{"compound": "1T-HfS2", "system": "interstitial Pt atom", "method": "DFT-HSE06", "remark": "a lower state may be missing; spin-orbit coupling matters here, and is left out; less sure for a partly filled d or f shell; this method missed its lab check", "transition level above valence band (+2/0) [eV]": 0.71, "transition level below conduction band (+2/0) [eV]": 1.16}
{"compound": "acetylacetone (enol) adsorbed on bare zinc-blende ZnS(110)", "system": "molecular adsorption, coverage 0.82 nm⁻²", "method": "HSE06-D3//r2SCAN+rVV10", "remark": "the same calculation in r2SCAN+rVV10 missed its lab check", "adsorption energy (negative if bound) [eV]": -1.05}
{"compound": "Cu(acac)2 adsorbed on Al-terminated θ-CuAl2(001) precovered with 5.5 C2H5 per nm²", "system": "1.83 nm² cell, acac: acetylacetonate", "method": "rev-vdW-DF2", "remark": "the surface itself rearranges; the layer rearranges into a higher form than its reference, and a lower one may exist; an adsorbed state may be short-lived; it may split as it lands", "work function change on adsorption [eV]": -0.67}
{"compound": "m-ZrO2", "system": "Ga replacing Zr, total magnetization (μB): 3 for q = +2, 2 for q = +1", "method": "DFT-r2SCAN", "remark": "the same atoms are lower as another defect; one charge would lose its carrier to a band", "mass-weighted displacement ΔQ between the charge states (+2/+1) [amu^½ Å]": 2.29, "largest displacement of an atom between the charge states (+2/+1) [Å]": 0.16}
{"compound": "amorphous gallium-zinc oxide (1:1 Ga:Zn)", "system": "O atom (bonded to 3 Ga and 1 Zn; to 2 Ga and 1 Zn without the defect; 3.28 Å from the defect) at an O vacancy (charge 0; the missing O was bonded to 2 Ga and 1 Zn; nearest metals Ga at 1.5 Å, Ga at 1.7 Å, Ga at 3.5 Å, Ga at 3.6 Å and Zn at 3.6 Å)", "method": "LAK on r2SCAN geometries", "remark": "such values missed their lab check; a learned potential made the glass; includes a lasting rearrangement of the glass", "quadrupole coupling C_Q of ¹⁷O [MHz]": -1.24}
{"compound": "gaseous Sc(NHMe)3", "system": "name: tris(methylamido)scandium", "method": "binary-encounter-Bethe (BEB) theory on G0W0 levels//ωB97X-D3(BJ)", "remark": "not checked against measurements", "electron-impact ionization rate coefficient (Maxwellian electrons, kT = 2 eV) [m³/s]": 1.1e-15, "electron-impact ionization rate coefficient (Maxwellian electrons, kT = 3 eV) [m³/s]": 6.7e-15, "electron-impact ionization rate coefficient (Maxwellian electrons, kT = 5 eV) [m³/s]": 3.6e-14, "electron-impact ionization rate coefficient (Maxwellian electrons, kT = 10 eV) [m³/s]": 1.7e-13}
{"compound": "AlN", "system": "Ti replacing Al, charge 0, spin 1/2, about Cs symmetry, nucleus: Ti with 4 N at 1.96 to 2.06 Å, part of the defect and with the most spin", "method": "DD-PBE0 on HSE06 geometries", "remark": "not checked against measurements", "quadrupole coupling eQVzz/h of ⁴⁷Ti [MHz]": 41.1}
{"compound": "Pt atom inserted into amorphous InGaZnO4", "system": "charge state +4, E_F at midgap, averaged over the lowest-energy site of each cell", "method": "DFT-r2SCAN", "remark": "not checked against measurements; a learned potential made the glass", "solution energy (against bulk Pt) [eV]": 1.52, "solution energy (against a free Pt atom) [eV]": -4.15}
{"compound": "beta-Si3N4", "system": "B replacing Si complexed with Hf replacing Si, charge 0, spin 1/2, about Cs symmetry, nucleus: N with 1 B at 1.59 Å, 1 Si at 1.76 Å and 1 Hf at 2.04 Å, with the most spin", "method": "DFT-HSE06", "isotropic ¹⁴N hyperfine coupling a [MHz]": 25.6, "axial ¹⁴N hyperfine coupling b (A∥ = a + 2b) [MHz]": 34.6, "quadrupole coupling eQVzz/h of ¹⁴N [MHz]": 4.42, "field-gradient asymmetry η": 0.81, "net spin on the atom (in its Voronoi cell) [electrons]": 0.702, "net s spin on the atom (in its PAW sphere) [electrons]": 0.018}
{"compound": "ZnO", "system": "interstitial Li atom, +1 charge state, C_3v configuration", "method": "HSE06 at r2SCAN's lattice", "mean distance from Li to 3 O neighbours (for the defect's Li) [Å]": 1.912}
{"compound": "clean Rh(111)", "system": "band of the antisymmetric C-H stretch of CH3 bonded to Al (2 modes per cell) at the reacting site after the step AlMe3 → AlMe2* + Me*, cell covering 1.0 square nanometres", "method": "rev-vdW-DF2", "remark": "not checked against measurements; the product may have lower forms", "infrared intensity (per cell, field normal to the surface) [km/mol]": 0.5}
{"compound": "anatase TiO2(101), fluorinated (5.2 terminal + 5.2 bridging F nm⁻²), with 0.9 O nm⁻² each exchanged for 2 F", "system": "removal of one surface atom as TiF4(g), simulation cell with a 1.16 nm² cross-section parallel to the surface", "method": "HSE06//r2SCAN+rVV10", "remark": "not checked against measurements; a rebuilt layer, which a real surface needn't reach; an upper bound", "removal energy (at the easiest site found, with any ligands taken from the surface) [eV]": 1.35}
{"compound": "one Sr atom on free-standing monolayer 1H-MoS2 with a 21.8° tilt boundary of pentagons and heptagons, with Mo-Mo bonds", "system": "where it lands", "method": "r2SCAN+rVV10", "Bader charge of Sr [e]": 1.56, "Hirshfeld moment of Sr [μB]": 0.00, "net spin moment [μB]": 0.0, "shortest Sr-S distance [Å]": 2.83, "shortest Sr-Mo distance [Å]": 3.33}
{"compound": "amorphous SiO2 with 4.1 F per nm²", "system": "Hf atom (bonded to 4 N, and to O of the surface) of intact adsorbed Hf(NEt2)4, coverage 0.69 per nm²", "method": "HSE06 ΔSCF on r2SCAN+rVV10 geometries", "remark": "not checked against measurements; one small patch, and a learned potential made the glass; the surface is metastable, as it has a lower form; less sure for a transition metal in a compound", "core-level Hf 4f7/2 binding-energy shift (relative to Hf bonded to 4 N in gaseous Hf(NEt2)4) [eV]": 1.15}
{"compound": "rhombohedral LaAlO3", "space_group": "R-3c", "system": "vacancy of La, net spin 5 μB at charge +2 and 4 μB at charge +1", "method": "DFT-HSE06", "remark": "such energies were too low in their lab check", "vertical emission energy if radiative (electron capture at charge +2) [eV]": 4.28, "vertical photoionization energy (hole release from charge +2) [eV]": 1.18}
{"compound": "amorphous indium gallium zinc oxide with an atomic ratio of In:Ga:Zn = 3:2:1", "system": "Zn atom (bonded to 4 O; 3.75 Å from the defect) at an O vacancy (charge +2; the missing O was bonded to 1 In, 1 Ga and 1 Zn; nearest metals Ga at 2.1 Å, Zn at 2.1 Å, In at 2.2 Å, Ga at 3.1 Å and Ga at 3.3 Å)", "method": "HSE06 on r2SCAN geometries", "remark": "such values missed their lab check; a learned potential made the glass", "quadrupole coupling C_Q of ⁶⁷Zn [MHz]": -17.5}
{"compound": "the reaction SiI2CH2CHCH2* → CH2CHCH2* + SiI2* on Ni/Si-terminated NiSi(010) (axes b < a < c)", "method": "optB88-vdW//rev-vdW-DF2", "remark": "not checked against measurements", "reaction energy (each species adsorbed separately) [eV]": 0.08}
{"compound": "amorphous In-Ga-Zn oxide (In:Ga:Zn = 1:4:1)", "system": "Ga atom (bonded to 5 O; 3.22 Å from the defect) at interstitial H (charge -1; as H on metal; nearest metals Ga at 1.8 Å, In at 1.9 Å, Ga at 2.2 Å, Ga at 3.2 Å and Ga at 3.3 Å)", "method": "DFT-r2SCAN", "remark": "not checked against measurements; a learned potential made the glass; usually not the lowest form at this charge; includes a lasting rearrangement of the glass; without the cell's charged background, about 0.2 eV higher per unit of positive charge; with the core hole its sign may differ", "initial-state Ga 1s binding-energy shift (relative to its element's mean in the defect-free film) [eV]": -0.18, "initial-state Ga 1s binding-energy shift (relative to the same atom without the defect) [eV]": 0.04}
{"compound": "amorphous Ga-Zn oxide (Ga:Zn = 1:5)", "system": "O atom (bonded to 4 Zn; 3.87 Å from the defect) at an O vacancy with one H 2.3 Å away (charge -1; as H on metal; the missing O was bonded to 2 Ga and 1 Zn; the metals nearest to the vacant site are Ga at 1.6 Å, Ga at 1.8 Å, Zn at 2.5 Å, Zn at 2.9 Å and Zn at 3.3 Å)", "method": "LAK on r2SCAN geometries", "remark": "such values missed their lab check; a learned potential made the glass; metals trap two of the electrons, and in HSE06 such forms are almost never as stable as charge +1", "quadrupole coupling C_Q of ¹⁷O [MHz]": -1.41}
{"compound": "Si", "system": "substitutional Ga dopant complexed with an interstitial Ni atom, charge 0, spin 1/2, about Cs symmetry, nucleus: Ni with 5 Si at 2.31 to 2.36 Å and 1 Ga at 2.37 Å, part of the defect and with the most spin", "method": "DFT-HSE06", "remark": "not checked against measurements", "quadrupole coupling eQVzz/h of ⁶¹Ni [MHz]": -23.0, "field-gradient asymmetry η": 0.19}
{"compound": "interstitial H in amorphous In-Nb oxide (In:Nb = 5:1)", "method": "DFT-HSE06", "remark": "a learned potential made the glass; not checked against measurements; some of its traps are shallow in r2SCAN, and may ionise in a larger cell", "standard deviation over sites of the energy as a hydroxyl beside two trapped electrons less that as a hydride (charge -1) [eV]": 0.36}
{"compound": "amorphous Ni55W45 with one W atom replaced by In", "system": "averaged over sites", "method": "DFT-r2SCAN", "remark": "this method missed its lab check; a learned potential made the glass; some hops end in hardly any well; only 1 site gave a value; sites were chosen for an easy hop of the host's atom", "activation energy of the vacancy hop relative to W's own (barrier difference less binding) [eV]": -1.48}
{"compound": "[WF3(OH)3]²⁻ dissolved in water", "system": "octahedral, S = 1", "method": "B3LYP-D4/C-PCM with no outer waters", "highest harmonic wavenumber [cm-1]": 3761}
{"compound": "amorphous indium-zinc oxide (2:1 In:Zn)", "system": "O atom (bonded to 3 In; 2.65 Å from the defect) at an O vacancy holding one H (charge +1; as H on metal; the missing O was bonded to 4 In; nearest metals In at 1.9 Å, In at 2.4 Å, In at 2.4 Å, In at 2.8 Å and Zn at 3.5 Å)", "method": "DFT-r2SCAN", "remark": "not checked against measurements; a learned potential made the glass; without the cell's charged background, about 0.2 eV higher per unit of positive charge; with the core hole its sign may differ", "initial-state O 1s binding-energy shift (relative to its element's mean in the defect-free film) [eV]": -0.51, "initial-state O 1s binding-energy shift (relative to the same atom without the defect) [eV]": 0.32}
{"compound": "surface reaction Si2Cl6(a) → 2 SiCl3(a) on Si-terminated TaSi2 (10-12) precovered with 5.2 I per square nanometre", "system": "1.53 nm² of surface per periodic cell", "method": "rev-vdW-DF2", "remark": "this method missed its lab check on clean surfaces' barriers; only an estimate, as no saddle converged", "activation barrier from the adsorbed reactant [eV]": 2.23, "energy of the transition state relative to the gas-phase reactant [eV]": 1.66}
{"compound": "amorphous indium gallium zinc oxide with an atomic ratio of In:Ga:Zn = 1:2:1", "system": "O atom (neighbours Ga at 1.85 Å (which has 4 O), Ga at 1.87 Å (4 O), Zn at 1.94 Å (3 O); 2.62 Å from the defect) at an O vacancy (charge 0; the missing O was bonded to 2 In, 1 Ga and 1 Zn; nearest metals Zn at 1.7 Å, In at 2.1 Å, In at 2.1 Å, Ga at 2.5 Å and In at 3.3 Å), broadened by 1 eV, energy scale aligned to the experimental peak of ZnO", "method": "r2SCAN with half a core hole", "remark": "such values missed their lab check; a learned potential made the glass", "onset of the O K-edge absorption (where the cross-section reaches 0.25 Mb) [eV]": 532.74, "centroid of the O K-edge absorption (over 528 to 548 eV) [eV]": 539.15, "peak energy of the O K-edge absorption (1st of 4 peaks) [eV]": 534.6, "peak energy of the O K-edge absorption (2nd of 4 peaks) [eV]": 537.9, "peak energy of the O K-edge absorption (3rd of 4 peaks) [eV]": 543.1, "peak energy of the O K-edge absorption (4th of 4 peaks) [eV]": 546.0}
{"compound": "zinc-blende GaP", "space_group": "F-43m", "system": "O on P's site next to Si on Ga's site, charge -1, spin 1/2, about C1 symmetry, nucleus: P with 4 Ga at 2.35 to 2.57 Å, 5.22 Å from the atom with the most spin", "method": "DD-PBE0 on HSE06 geometries", "remark": "this charge is never the stable one", "net spin on the atom (in its Voronoi cell) [electrons]": 0.055}
{"compound": "bare (111) surface of Cu2O", "system": "etch step *Cu + *OH + HCl(g) → *Cu-Cl + H2O(g) (HCl turning OH into H2O; once the site has reacted with 1 HCl), computational cell spanning 1.24 nm² in the surface plane", "method": "HSE06-D3(BJ)//r2SCAN+rVV10", "remark": "not checked against measurements; a barrierless path may exist; a higher saddle may lie on the way; other bonds change too; the saddle covers only a later part of the step; the surface is metastable, as it has a lower form", "activation barrier (from the adsorbed state) [eV]": 0.01, "transition-state energy (relative to the separated reactants) [eV]": -0.53, "overall barrier (largest rise from any state to a later one, desorption included) [eV]": 0.45}
{"compound": "Si DB (back-bond neighbors: 1 Ge, 1 O, 1 Si) near the SiO2/strained Si0.5Ge0.5(001) interface (in-plane lattice constant of Si)", "system": "0.7 Å into the Si0.5Ge0.5 from interface 2, total charge 0, reaction: Si-H → H in one of that atom's back bonds", "method": "DFT-HSE06", "remark": "one path at one site in one model; this method missed its lab check", "forward barrier [eV]": 1.92, "reverse barrier [eV]": 0.06, "reaction energy (final less initial state) [eV]": 1.86}
{"compound": "gaseous Ga(acac)2", "system": "name: bis(acetylacetonato)gallium", "method": "binary-encounter-Bethe (BEB) theory on G0W0 levels//ωB97X-D3(BJ)", "remark": "not checked against measurements", "electron energy at the peak of the ionization cross section [eV]": 80}
{"compound": "TiTaN2", "space_group": "I41/amd", "system": "H trapped at a vacancy of N, H next to 3 Ti and 3 Ta, including the vacancy's formation, H taken from H2 gas, removed N referred to the pure element", "method": "PBEsol on rescaled r2SCAN geometries", "remark": "not checked against measurements; the real crystal is probably full of vacancies, unlike this ideal one", "solution energy (without zero-point energy) [eV]": 2.17, "solution energy (with zero-point energy from r2SCAN) [eV]": 2.23}
{"compound": "amorphous indium gallium zinc oxide with an atomic ratio of In:Ga:Zn = 4:1:1", "system": "O atom (bonded to 3 In; 3.33 Å from the defect) at interstitial H (charge -1; as H on metal; nearest metals Zn at 1.6 Å, In at 1.9 Å, Ga at 2.8 Å, In at 2.9 Å and Ga at 3.0 Å)", "method": "DFT-r2SCAN", "remark": "such values missed their lab check; a learned potential made the glass; usually not the lowest form at this charge; includes a lasting rearrangement of the glass", "quadrupole coupling C_Q of ¹⁷O [MHz]": 3.51, "field-gradient asymmetry η": 0.53}